Computed values

Task: estimate the PBE0 result for Hg3S2Se (space group P3m1) (at 4 GPa).
Answer: calculated minimum direct band gap 0.551 eV

Task: estimate the r2SCAN result for rhombohedral tetraaluminium tricarbide (+3% biaxial strain in the (0001) plane) (remark: doubtful).
Answer: CBM effective mass 0.33 m_0

Q: What does PET-OMat-S (machine-learned potential) give for trigonal Si2CGe (space group P3m1)?
A: The ΔHf is 0.36 eV atom⁻¹.

Q: What does MACE-MPA-0 (machine-learned potential) give for hexagonal Li2MgPb (space group P63/mmc)?
A: The modulus of rigidity (Hill average) is 18.28 GPa, the Young's modulus E in the Hill approximation is 45.27 GPa, the elastic modulus C11 is 64.78 GPa, the elastic modulus C12 is 26.73 GPa, the elastic modulus C13 is 5.16 GPa and the elastic modulus C33 is 59.40 GPa.

Q: What does GLLB-SC give for caesium silver bismuth chloride double perovskite (space group Fm-3m) (-2.4% biaxial strain in the (111) plane)?
A: The CBM effective mass is 0.38 m_0.

Task: estimate the HSE06@PBE result for a nanosheet of In2GaSe3 (-1% uniaxial strain along a shortest lattice vector).
Answer: E_vac − E_CBM 3.80 eV

Task: estimate the PET-OMat-S (machine-learned potential) result for trigonal MoSiC2 (space group P3m1).
Answer: atomic volume 11.6 Å³/atom

Task: estimate the PBE result for rutile germanium(IV) oxide.
Answer: harmonic average of the effective mass of holes over crystal directions 1.349 m_0

Q: What does PBE give for tetragonal dibarium germanate (space group I4/mmm)?
A: The theoretical density is 6.284 g/cm³, the mean nearest-neighbor separation is 2.184 angstrom, the cell parameter a is 4.064 angstrom and the average distance from the Ge site to its 6 nearest neighbors is 1.987 angstrom.
Experimentally, Ba2GeO4 (orthorhombic, Pnma) has a density of 5.71 g/cm³.

Q: What does PBE+U give for monoclinic CoMnP2O8 (space group P21/m)?
A: The atomic volume is 11.8 Å³/atom.

Q: What does PBE give for tetragonal Ta2MoC3 (space group I4/mmm)?
A: The cell parameter a is 3.138 angstrom, the c lattice constant is 13.37 angstrom, the theoretical density is 12.45 g/cm³ and the mean nearest-neighbor separation is 2.193 angstrom.

Q: What does r2SCAN give for a nanosheet of platinum(IV) selenide (+2.4% biaxial strain in its plane)?
A: The calculated minimum direct band gap is 1.553 eV.